{"formula": "zinc blende Si0.5Ge0.5", "case": "Hg atom occupying a Si lattice site, an ordered alloy, net spin 1 μB at charge -1 and 0 μB at charge -2", "xc": "DD-r2SCAN", "mass-weighted displacement ΔQ between the charge states (-1/-2) [amu^½ Å]": 1.98, "largest displacement of an atom between the charge states (-1/-2) [Å]": 0.08}
{"formula": "strontium-doped ZrO2, monoclinic P21/c polymorph, 3.12% cation-site substitution, 1.56% of O sites vacant as compensation", "case": "clamped to the polar phase's (001) plane at -3% biaxial strain, in its own lowest orientation, one quasi-random Zr31SrO63 cell", "xc": "DFT (LDA)", "remark": "not checked against measurements", "mean static permittivity (at fixed strain)": 18.5, "static permittivity normal to the film (at fixed strain, with its long axis along the film's normal and its twofold axis in the film's plane)": 16.0, "mean optical permittivity": 5.30, "lowest principal static permittivity (at fixed strain)": 15.9, "middle principal static permittivity (at fixed strain)": 19.2, "highest principal static permittivity (at fixed strain)": 20.5}